DFT results

free-standing (101) slab of polar orthorhombic (Pca21) HfO2 with 8 cation layers, bulk P along [001], NH-substituted surfaces (3 O replaced per 36 Å² on each) | HSE06 on r2SCAN+rVV10 geometries (remark: not checked against measurements; it may have no barrier to the lower form; sensitive to the arrangement of H; only metastable; the k-mesh can miss a band edge) | χ (bulk CBM, P⁺ surface): -0.47 eV | electron affinity from the bulk CBM at the negative polar surface: 1.50 eV
Si(100)-(2×1), with one H on each dimer atom, reaction Si-H* + HfCp2Cl2 → Si-Hf(C5H5)Cl2* + CpH (HfCp2Cl2 = dichlorobis(cyclopentadienyl)hafnium), 1.18 nm² cell, gas at 10 Pa | transition-state theory on rev-vdW-DF2//r2SCAN+rVV10 (remark: this method missed its lab check on sticking probabilities; with estimated vibrations) | common logarithm of the net per-site reaction rate in s⁻¹ at 150 °C, competition from other reactions ignored: -19.6 | common logarithm of the net per-site reaction rate in s⁻¹ at 250 °C, competition from other reactions ignored: -16.2 | common logarithm of the net per-site reaction rate in s⁻¹ at 350 °C, competition from other reactions ignored: -13.8 | common logarithm of the net per-site reaction rate in s⁻¹ at 450 °C, competition from other reactions ignored: -12.1
amorphous In-Ga-Zn-O (In:Ga:Zn = 1:2:1), O vacancy (charge +1; the missing O was bonded to 1 In, 1 Ga and 1 Zn; nearest metals Ga at 1.9 Å, In at 2.1 Å, Zn at 2.1 Å, Zn at 3.4 Å and Ga at 3.5 Å) | DFT-HSE06 (remark: not checked against measurements; a learned potential made the glass) | energy above the average of the two neighbouring charge states (positive values indicate a form that is never stable): 0.81 eV
alpha-quartz silica (P3221), Ag_{Si}, most stable geometry for each charge state | DFT-HSE06 (remark: the supercell may bias an open shell's anisotropy; not checked against measurements) | shift of the defect formation energy on -1.5% hydrostatic volume change, q = -2, Fermi level pinned at the valence band maximum: 68 meV | shift of the defect formation energy on +1.5% hydrostatic volume change, q = -2, Fermi level pinned at the valence band maximum: -69 meV | change in defect formation energy at -2% biaxial strain in the (001) plane for charge state -2, with the Fermi level at the VBM: 219 meV | change in defect formation energy at +2% biaxial strain in the (001) plane for charge state -2, with the Fermi level at the VBM: -234 meV | E_form(ε = -1%) − E_form(ε = 0), uniaxial σ ∥ [100], q = -2, E_F = E_V, lowest-energy orientation: 29 meV | E_form(ε = +1%) − E_form(ε = 0), uniaxial σ ∥ [100], q = -2, E_F = E_V, lowest-energy orientation: -95 meV
MoO2(C2H5)F(ads) → MoO2F(ads) + C2H5(ads) on Mo(110) | harmonic transition-state theory on r2SCAN+rVV10//rev-vdW-DF2 (remark: the same calculation in rev-vdW-DF2 missed its lab check on barriers) | log10 of the forward rate constant in s⁻¹ at 200 °C: 8.9 | log10 of the forward rate constant in s⁻¹ at 300 °C: 9.5 | log10 of the forward rate constant in s⁻¹ at 400 °C: 10.0 | lg(k_rev/s⁻¹) at 300 °C, site-normalised, unit coverages: 4.3
amorphous InGaZnO4 cooled from the melt at 3 K/ps, O atom (bonded to 1 Ga and 2 Zn; 3.80 Å from the defect) at interstitial H (charge -1; as a hydroxyl; nearest metals Ga at 2.6 Å, Ga at 2.6 Å, Zn at 3.1 Å, Zn at 3.1 Å and Zn at 3.2 Å) | LAK on r2SCAN geometries (remark: such values missed their lab check; a learned potential made the glass; metals trap two of the electrons, and in HSE06 such forms are almost never as stable as charge +1; includes a lasting rearrangement of the glass) | ¹⁷O QCC (C_Q): 4.95 MHz
HCOOH(a) → CHOH(a) + O(a) on the Ru(10-11) facet | rev-vdW-DF2 (remark: this method missed its lab check) | forward activation barrier from the adsorbed reactant: 0.57 eV | E_a,app (from the gas-phase reactant): -0.51 eV
isolated neutral Cl–K atom pair, lowest electronic state found, head-on collision, vs. center-of-mass energy | scalar-relativistic ωB97M-V (remark: not checked against measurements) | distance of closest approach r_0 at E = 1000 eV: 0.4534 Å | distance of closest approach r_0 at E = 3000 eV: 0.2927 Å
oxygen vacancy in amorphous In–Ga–Zn–O (In:Ga:Zn = 4:1:1), mean over samples, Fermi level at the conduction band minimum, against ½O2 | HISS (remark: a learned potential made the glass; not checked against measurements) | formation energy of the energetically most favourable site, charge +2: 2.32 eV | formation energy of the energetically most favourable site, charge 0: 2.81 eV
α-alumina (R-3c), Ge_{Al}, defect charge -1, concentration 1e20 cm⁻³, carrier-phonon scattering not included | r2SCAN + T-matrix and Boltzmann transport (remark: this method missed its lab check on dopants that give free carriers) | mean phonon-defect scattering rate at 2 THz (mass perturbation only): 0.24 ns⁻¹ | mean phonon-defect scattering rate at 3 THz (mass perturbation only): 1.6 ns⁻¹ | mean phonon-defect scattering rate at 4 THz (mass perturbation only): 8.0 ns⁻¹ | mean phonon-defect scattering rate at 6 THz (mass perturbation only): 140 ns⁻¹ | mean phonon-defect scattering rate at 8 THz (mass perturbation only): 87 ns⁻¹ | mean phonon-defect scattering rate at 12 THz (mass perturbation only): 39 ns⁻¹
CF3C(O)O(ads) → CF3(ads) + CO2(ads) on Rh(111) | RPBE//rev-vdW-DF2 | forward activation barrier from the adsorbed reactant: 2.25 eV
free-standing (100) slab of polar orthorhombic (Pca21) ZrO2 with 6 cation layers, polar c axis, coverage of 3 H2O per 26 Å² on each face | HSE06 on r2SCAN+rVV10 geometries (remark: this method missed its lab check; some molecules are loosely bound and turn easily; sensitive to the arrangement of H; the k-mesh can miss a band edge) | ionisation energy from the bulk band edge (face with the higher vacuum level): 7.35 eV | IP (bulk VBM, lower-vacuum-level side): 7.30 eV
the gas-phase reaction AlH3 → AlH + H2 | ωB97M(2)//PBE0-D3(BJ) (remark: not checked against measurements) | reaction enthalpy ΔH_r at T = 298 K: 122.6 kJ mol⁻¹
reaction MoCl4(g) + Si3H8(g) → MoSi2(s) + SiCl4(g) + 4 H2(g) | optB88-vdW//rev-vdW-DF2 (remark: this method missed its lab check, putting depositions too far uphill) | electronic energy change of the reaction, ΔE: -4.03 eV | reaction free energy at 200 °C with each gas at 1 bar: -5.21 eV | reaction free energy at 300 °C with each gas at 1 bar: -5.43 eV | reaction free energy at 400 °C with each gas at 1 bar: -5.65 eV
an isolated pair of neutral K and Ca atoms, lowest electronic state found, relative to the separate atoms | scalar-relativistic Hartree-Fock (remark: not checked against measurements) | two-body interaction energy at 1.1 Å separation: 73.90 eV | two-body interaction energy at 1.2 Å separation: 54.01 eV | two-body interaction energy at 1.3 Å separation: 39.80 eV | two-body interaction energy at 1.4 Å separation: 29.53 eV | two-body interaction energy at 1.5 Å separation: 22.05 eV | two-body interaction energy at 1.6 Å separation: 16.58 eV
β-silicon nitride, C_{N}-C_{Si} pair, charge +1, C1 symmetry, local vibrational mode: the 3rd highest of 4, in a phonon gap | DFT-r2SCAN (remark: the structure may be metastable in r2SCAN; less sure, as it changed much in a smaller cell; may lie within the host's longitudinal optical band) | fraction of the mode's kinetic energy on the defect C atom nearest to N: 0.29 | proportion of the vibrational mode's kinetic energy carried by an N neighbour 1.54 Å away from the C of the defect (greater share of 2 such neighbours): 0.23 | fractional contribution to the mode's kinetic energy from the smaller contributor of 2 nitrogen atoms 1.54 Å from the defect's carbon: 0.12 | mode kinetic energy fraction on N at 1.49 Å from the defect's C: 0.05 | fractional contribution to the mode's kinetic energy from the defect's carbon atom nearest to carbon: 0.03 | mode kinetic energy fraction on N at 1.84 Å from the defect's C: 0.03